DFT results

formula; symmetry; system; functional; result
(11-20)-oriented NbTaC surface; P3m1, no. 156; film thickness 4.7 Å; DFT (r2SCAN); "average nearest-neighbor distance ⟨dNN⟩ 2.099 angstrom; film thickness measured between the outermost atomic centers 2.973 angstrom; closest atom–atom distance 2.065 angstrom"
MoWO6; Pmn21, no. 31; atomically thin sheet, 1L; rev-vdW-DF2; "average nearest-neighbor distance ⟨dNN⟩ 1.787 angstrom; thickness between the outermost atoms 6.371 angstrom; a-axis lattice constant 3.724 angstrom; length of lattice vector b 3.824 angstrom"
(110)-oriented fcc Al surface; -; film thickness 12.8 Å; DFT (PBEsol); "average nearest-neighbor distance ⟨dNN⟩ 2.808 angstrom; film thickness measured between the outermost atomic centers 11.33 angstrom; closest atom–atom distance 2.795 angstrom"
4H-SnS2; -; atomically thin sheet, 1L; r2SCAN+D3(BJ); "average nearest-neighbor distance ⟨dNN⟩ 2.570 angstrom; thickness between the outermost atoms 2.931 angstrom; a-axis lattice constant 3.656 angstrom"